DFT results

Within HSE06, FeO$_4$SnZn (Imma) is found to have a DOS near E$_F$ (about ±0.4 eV) of 0.027 states/eV per atom, a spin polarization near E$_F$ of -97.53 % and a maximum local spin moment of 3.591 μB.
The (110) surface of CsUAuSe3 (Cmcm) (12.0 Å film) was studied in r2SCAN, where its maximum local spin moment equals 2.150 μB.